gaseous SnF2(OH), name: difluoro(hydroxo)tin / G0W0@ωB97X-D3(BJ)//ωB97X-D3(BJ) (remark: not checked against measurements) / IE of occupied level 1, numbered from the top with degenerate levels merged 10.6 eV / IE of occupied level 2, numbered from the top with degenerate levels merged 12.6 eV / IE of occupied level 3, numbered from the top with degenerate levels merged 12.8 eV / IE of occupied level 4, numbered from the top with degenerate levels merged 13.2 eV / IE of occupied level 5, numbered from the top with degenerate levels merged 13.9 eV / IE of occupied level 6, numbered from the top with degenerate levels merged 14.5 eV
wurtzite gallium mononitride in No. 186, $\mathrm{Li_{Ga}}$–$\mathrm{H_{i}}$ complex, charge 0, spin 1/2, about Cs symmetry, nucleus: N with 4 Ga at 1.94 to 1.96 Å, 3.0 Å from the atom with the most spin, mean of 2 alike / DD-PBE0 on HSE06 geometries / ¹⁴N isotropic hyperfine coupling constant 3.28 MHz / ¹⁴N anisotropic hyperfine constant b (A∥ = a + 2b) 3.02 MHz / ¹⁴N NQCC 0.31 MHz / net unpaired spin inside the atomic Voronoi polyhedron 0.054 electrons
ruthenium monosilicide in No. 221, [110] compression with full transverse and shear relaxation / r2SCAN (remark: run without spin, though a magnetic state lies lower at the highest stress) / ε$_{trans}$ (⊥ load, ⊥ [001]) at ε$_{axial}$ = −0.8% 0.5 % / ε$_{trans}$ (⊥ load, ⊥ [001]) at ε$_{axial}$ = −2% 1.2 % / ε$_{trans}$ (⊥ load, ⊥ [001]) at ε$_{axial}$ = −4% 2.3 % / ε$_{trans}$ (⊥ load, ⊥ [001]) at ε$_{axial}$ = −6% 3.4 % / ε$_{trans}$ (⊥ load, ⊥ [001]) at ε$_{axial}$ = −8% 4.5 %
bilayer of GaSe-type GaInTe2 (Te-Ga-In-Te from the bottom) on GaSe-type GaInTe2 (Te-In-Ga-Te from the bottom) midway between AbbA BaaB and AbbA CbbC stacking, site letters run upward through the stack, cations lowercase and anions uppercase / optB86b-vdW (remark: not checked against measurements; sensitive to the choice of valence shells) / relative stacking energy (reference: AbbA BaaB) 18.42 meV per unit cell / perpendicular distance between facing atomic planes of neighbouring layers 3.486 Å
(101) surface of α-cristobalite SiO$_2$ with a single-silanol density of 4.9 nm⁻², O atom (in C4H10InO3; bonded to O and C) of the adsorbed product of the step O-InEt2* + O3 → O-InEt(OOOEt)* (earlier: InEt3 binds at O-H and loses Et as C2H6), at a coverage of 0.61/nm² / r2SCAN ΔSCF on r2SCAN+rVV10 geometries (remark: its lab check passed, but had no case like this; the product may have lower forms) / O 1s binding energy (referenced to the vacuum level of the adsorbate-free surface, calibrated to one measured line) 539.34 eV / O 1s BE shift from the substrate signal 1.36 eV / O 1s CLS in the initial-state approximation, relative to the substrate peak 2.08 eV / core-hole screening contribution to the O 1s BE shift relative to the substrate signal -0.72 eV
non-crystalline In-Ga oxide of metal composition In:Ga = 2:1, In atom (bonded to 6 O at 2.10 to 2.56 Å), no defects, quench #7 / r2SCAN with semicore states (remark: such values missed their lab check, which had only other elements; a learned potential made the glass; the sign means little, as η is near 1) / ¹¹⁵In nuclear quadrupole coupling constant (C_Q) 246 MHz
α-aluminum(III) oxide in No. 167, $\mathrm{C_{O}}$–$\mathrm{Cu_{i}}$ complex, charge 0, spin 1/2, about C1 symmetry, nucleus: Al with 5 O at 1.84 to 2.12 Å, 1 C at 1.93 Å and 1 Cu at 2.21 Å, 2.21 Å from the atom with the most spin / PBEsol on HSE06 geometries / ²⁷Al C$_Q$ -16.2 MHz / net unpaired spin inside the atomic Voronoi polyhedron 0.011 electrons
amorphous In-Zn oxide (In:Zn = 1:1), O atom (neighbours Zn at 1.95 Å (which has 4 O), In at 2.07 Å (5 O), In at 2.13 Å (5 O); 3.56 Å from the defect) at an O vacancy (charge 0; the missing O was bonded to 1 In and 3 Zn; nearest metals In at 1.5 Å, Zn at 1.9 Å, Zn at 2.2 Å, Zn at 2.9 Å and Zn at 3.3 Å) / r2SCAN ΔSCF (remark: not checked against measurements; a learned potential made the glass) / O 1s BE shift vs. mean O BE of the defect-free film -0.43 eV
Ru(0001), with a full layer of H in fcc hollows, C atom (in C12H31MoN4, which has no bond to the surface; bonded to 3 H and C; one of 6 alike) of reacted Mo(NtBu)2(NMe2)2 (turned into C12H31MoN4 (with H from the slab, with no bond to the surface)), coverage 0.63 per nm² / RPBE ΔSCF on r2SCAN+rVV10 geometries (remark: not checked against measurements; other products may be lower; the hole is probably overscreened in this small cell; a charge-transfer final state, so the main line may lie higher) / core-level C 1s binding-energy shift (relative to C bonded to 3 H and C in gaseous Mo(NtBu)2(NMe2)2, after adding the adsorbate-free surface's work function) 0.87 eV
fluorinated HfO$_2$(-111) (monoclinic, rearranged, with F) + 4.6 adsorbed HF per nm², cell area 1.31 nm² / r2SCAN+rVV10 (remark: a rebuilt layer, which a real surface needn't reach) / change in vacuum level on surface modification, aligned to the potential in the slab interior -1.09 eV
niobium trialuminide in No. 139, D0₂₂, (001)[010] shear, other stress components relaxed / r2SCAN / strain along the plane normal under 1.4% shear 0.0 % / strain along the plane normal under 3.5% shear 0.1 % / strain along the plane normal under 7% shear 0.4 % / strain along the plane normal under 10.5% shear 0.9 % / strain along the plane normal under 14% shear 1.6 % / strain along the plane normal under 17.5% shear 2.4 %
ferroelectric lithium metaniobate in No. 161, point defect $\mathrm{Fe_{Li}}$ / HSE06 / d$_{NN}$(Fe–O) at q = +7 1.79 Å / iron displacement from the lattice site in the +7 charge state 0.34 Å / d$_{NN}$(Fe–O) at q = +5 1.83 Å / iron displacement from the lattice site in the +5 charge state 0.25 Å / d$_{NN}$(Fe–O) at q = +4 1.83 Å / iron displacement from the lattice site in the +4 charge state 0.23 Å
reaction Ni(tmeda)Cl2* + H* → Ni(tmeda)Cl* + HCl* on Al/Ni-terminated NiAl(110) precovered with 11.0 H per nm², 1.64 nm² cell, tmeda: tetramethylethylenediamine / rev-vdW-DF2 (remark: this method missed its lab check on clean surfaces' barriers) / energy barrier measured from the isolated adsorbed reactants 1.25 eV
Cl diffusion along the coincidence interface of Cu(111) with C-terminated 3C-SiC(-1-1-1), lattices matched 13:9 by surface cells, in-plane rotation 13.9°, SiC lattice strained to fit by -1.4% and -1.4% / PBEsol (remark: the same calculation in r2SCAN missed its lab check; an idealized interface) / substitutional Cl energy relative to the most stable Cl site there 0.01 eV / relative energy of the substitutional Cl–vacancy pair on Cu sites, referenced to the most stable Cl state there 0.00 eV
the aqueous oxidation of the Si-Si bond of Si(OH)F-Si on an edge of a ten-atom cage cut from silicon and capped with H, as on a (100) face (a cluster model of silicon) by H2O2 with HCl, 3 further explicit waters, etchant at 1 mol/L, its parts already together, multistep oxidation / LC-ωPBE-D3(BJ)/SMD//B3LYP-D4 (remark: this method missed its lab check) / ΔG‡(25 °C, largest rise from reactants or any earlier minimum) 86.7 kJ mol⁻¹ / log10(k$_{Eyring}$/s⁻¹) per bond at 25 °C with 1 mol/L pre-associated etchant -2.4
zinc-blende GaAs in F-43m, Be on Ga's site next to Ga on As's site, charge +1, atom: As with 1 Be at 2.22 Å and 3 Ga at 2.47 to 2.52 Å, 2.2 Å from the defect / PBEsol ΔSCF on r2SCAN geometries (remark: such values missed their lab check; the ground state's spin is unsure; one k-point can split like atoms by about 0.3 eV) / As 3d BE shift vs. pristine crystal 0.09 eV
antiparallel bilayer of CdI2-type ZnBr2 on SnS2 sliding from AbC AcB to AbC BaC stacking, site order bottom to top, uppercase = anion, coherently strained layers / rev-vdW-DF2 (remark: not checked against measurements; sensitive to the choice of valence shells) / interlayer binding energy per unit area for the AbC AcB stacking 14.96 meV/Å^2 / energy barrier to interlayer sliding away from AbC AcB stacking 14.42 meV per unit cell / area-normalised sliding barrier from the AbC AcB stacking 1.215 meV/Å^2 / energy barrier to interlayer sliding away from AbC BaC stacking 12.70 meV per unit cell / peak interlayer shear stress (AbC AcB start) 283 MPa
H-terminated Ge(111) (one H per surface Ge atom), ordered monolayer of the alkene C6H12 (Ge-H* + R-CH=CH2 → Ge-CH2CH2R*, R = butyl) / BEEF-vdW on rev-vdW-DF2 geometries (remark: this kind of calculation missed its lab check) / coverage Γ with the lowest energy per adsorbed molecule (3.61 or 4.81) 3.61 molecules/nm²
RuTi in Pm-3m, Si migration by the vacancy mechanism, on Ti's site, paired with a vacancy of Ti / optB86b-vdW on r2SCAN geometries (remark: the same calculation in r2SCAN missed its lab check; an upper bound) / Q at fixed vacancy concentration 2.69 eV
initially unpassivated rhodium (111) surface with fluorine adsorbed to an areal density of 12.1 atoms/nm², reaction F(g) → F(surface), cell area 0.75 nm² / r2SCAN+rVV10 (remark: this method missed its lab check; a rebuilt layer, which a real surface needn't reach; r2SCAN+rVV10's magnetism here may be an artefact) / cumulative average reaction energy up to this coverage, starting from zero -3.45 eV
clean W(110) surface, C atom (bonded to H and 2 C, and to 2 W of the surface) of intact adsorbed benzaldehyde, at a coverage of 0.88/nm² / RPBE ΔSCF on r2SCAN+rVV10 geometries (remark: its lab check passed, but had no case like this) / C 1s core-level binding energy relative to E$_F$ (calibrated against one experimental peak) 284.63 eV
bare (001) surface of the monoclinic polymorph of WO$_3$, ordered monolayer of the thiol C6HF5S (R-SH → RS* + H*, R = pentafluorophenyl, H* on a surface anion), molecular coverage 3.69 nm⁻², 2 per periodic cell / BEEF-vdW on rev-vdW-DF2 geometries (remark: this kind of calculation missed its lab check; such changes were mostly too negative; protons moved, so the layer isn't quite the equation's product) / coating-induced vacuum level shift without band bending -0.15 eV
amorphous phase of In-Ga-Zn-O with 2:1:3 cation stoichiometry, O atom (bonded to 2 In and 2 Zn; 3.18 Å from the defect) at an O vacancy holding one H (charge -1; as H on metal; the missing O was bonded to 1 Ga and 3 Zn; nearest metals Ga at 1.8 Å, Zn at 1.9 Å, Zn at 2.5 Å, Zn at 2.9 Å and Zn at 3.3 Å) / r2SCAN (remark: not checked against measurements; a learned potential made the glass; it may ionize in a larger cell; metals trap two of the electrons, and in HSE06 such forms are almost never as stable as charge +1; without the cell's charged background, about 0.2 eV higher per unit of positive charge; with the core hole its sign may differ) / initial-state contribution to the O 1s binding energy shift from the average over O atoms in the defect-free film 0.22 eV / O 1s BE shift (initial state only, same atom, defective minus pristine) 0.13 eV
Si(100)-(2×1), with one H on each dimer atom, band of the bend of CH bonded to two C and Hf (mixed with the C-C stretch of CH bonded to two C and Hf; the 3rd highest in wavenumber of 6 such; 6 modes per cell) at the reacting site after the step Si-H* + Hf(MeCp)2Me(OMe) → Si-Hf(MeCp)2(OMe)* + CH4, 1.2 nm² cell / r2SCAN+rVV10 (remark: the product may have lower forms) / intensity-weighted ⟨ν̃_harm⟩ 1066 cm⁻¹ / harmonic frequency with H replaced by D 844 cm⁻¹
amorphous-phase In$_2$O$_3$, O atom (bonded to 3 In; 3.37 Å from the defect) at interstitial H (charge -1; as a hydroxyl; nearest metals In at 2.6 Å, In at 2.7 Å, In at 2.7 Å, In at 2.7 Å and In at 2.9 Å) / LAK on r2SCAN geometries (remark: such values missed their lab check; a learned potential made the glass; it may ionize in a larger cell; metals trap two of the electrons, and in HSE06 such forms are almost never as stable as charge +1) / oxygen-17 quadrupolar coupling C_Q 5.03 MHz
Li and Ta co-doped wurtzite GaN (16.7% and 16.7% of cation sites, respectively), stress-free, single Ga$_{32}$Li$_8$Ta$_8$N$_{48}$ special quasirandom structure, lowest-barrier path found without constraints for polarization reversal in 48 formula units / HSE06 on r2SCAN+rVV10 geometries (remark: not checked against measurements) / polarization reversal barrier 61.1 meV per formula unit
reaction Mo((CH3)3CN)2(N(CH3)2)2* → Mo((CH3)3CN)(N(CH3)2)2* + (CH3)3CN* on Si-terminated tetragonal MoSi2(112) precovered with 4.8 H per nm², A = 1.65 nm² / RPBE//rev-vdW-DF2 / E$_{TS}$ − E(gas-phase reactant) 2.35 eV
metathesis reaction GeCl$_4$ + BBr$_3$ → GeBrCl$_3$ + BBr$_2$Cl in the gas phase / transition-state theory with Eckart tunneling on PW6B95-D3(BJ)//ωB97X-D3(BJ) (remark: not checked against measurements) / log10 rate constant (cm3 molecule-1 s-1, 100 °C, high-P limit) -29.0 / log10 rate constant (cm3 molecule-1 s-1, 200 °C, high-P limit) -26.0 / log10 rate constant (cm3 molecule-1 s-1, 300 °C, high-P limit) -24.1 / log10 rate constant (cm3 molecule-1 s-1, 400 °C, high-P limit) -22.6
low-density amorphous InGaZnO$_4$ (4.75 g/cm³), O atom (neighbours Ga at 1.84 Å (which has 4 O), Zn at 1.91 Å (4 O), In at 2.00 Å (5 O)), defect-free, melt-quenched sample 7, broadened by 1 eV, energy scale aligned to the experimental peak of ZnO / LAK with a full core hole on r2SCAN geometries (remark: not checked against measurements; a learned potential made the glass) / absolute height of the 1st of 3 peaks in the oxygen K-edge absorption spectrum 0.82 Mb / oxygen K-edge photoabsorption cross section at peak 2 of 3 0.82 Mb / maximum cross-section of the 3rd of 3 peaks in the O K-edge absorption spectrum 0.77 Mb
adsorbate-free IrO$_2$(110), etch step SF6(g) → 3 F (each on 1 Ir) + SF3 (on 1 O) (SF6 breaking its S-F bond), cell area 1.20 nm² / r2SCAN+rVV10 (remark: a structure isn't fully relaxed) / r(F-S) at the TS, bond broken 1.75 Å / lower bound on the magnitude of the transition-state imaginary frequency 413 cm⁻¹
clean Cu(111) surface, Ti atom (bonded to 4 N, and to Cu of the surface) of intact adsorbed Ti(NMe2)4, at a coverage of 0.67/nm² / RPBE ΔSCF on r2SCAN+rVV10 geometries (remark: its lab check passed, but had no case like this; its calibration, in a metal, may not carry over; less sure for a transition metal in a compound) / Ti 2p3/2 core-level binding energy relative to E$_F$ (calibrated against one experimental peak) 455.42 eV
Al6Re in Cmcm, off-center Cl on Al's site, the 8e Al site / RPBE + defect scattering theory (remark: not checked against measurements; only the initial slope, as a whole at.% may add far less) / direction-averaged residual resistivity per atomic percent in the dilute limit 70.2 μΩ cm per at.%